With r2SCAN+rVV10, we obtain for C₄₄H₂₂F₄N₄ [P1̄] a ⟨V_Bader⟩(C) of 9.7 Å3, a ⟨V_Bader⟩(H) of 6.7 Å3, a ⟨V_Bader⟩(N) of 22.3 Å3 and a ⟨V_Bader⟩(F) of 14.9 Å3.

Calculations on Ga6 Rh5 Ru1 [Immm] with r2SCAN yield a ⟨V_Bader⟩(Ru) of 16.3 Å3, a ⟨V_Bader⟩(Rh) of 16.2 Å3 and a ⟨V_Bader⟩(Ga) of 10.7 Å3.

With r2SCAN, we obtain for B2 Ca3 Pd6 Pt1 [R3̄m] a ⟨V_Bader⟩(Ca) of 13.6 Å3, a ⟨V_Bader⟩(Pd) of 19.4 Å3, a ⟨V_Bader⟩(Pt) of 26.0 Å3 and a ⟨V_Bader⟩(B) of 7.4 Å3.

Calculations on tetragonal SrTiO3 [I4/mcm] with r2SCAN yield a ⟨V_Bader⟩(Sr) of 15.4 Å3, a ⟨V_Bader⟩(Ti) of 6.7 Å3 and a ⟨V_Bader⟩(O) of 12.5 Å3.